Calculations on the reaction Ta-O + NH3 → Ta-NH2 + H-O of one molecule with one Ta-O bond in Ta₂O₅ in non-crystalline form (pre-reaction complex at one 2.04 Å bond chosen for a low-energy transition state, attacked Ta bonded to 6 O, leaving O bonded to 2 Ta, Ta–O–Ta angle 110°) with r²SCAN+rVV10 (remark: a learned potential made the glass; other bonds change too) yield an interatomic distance from the attacked Ta center to the leaving-group O of 2.04 angstrom, a d(Ta–N) between the attacked atom and the N from the molecule of 4.24 angstrom, an internuclear distance r from the transferred H to the N of the attacking molecule of 1.03 angstrom and an O···H distance (leaving atom to transferred atom) of 3.04 angstrom.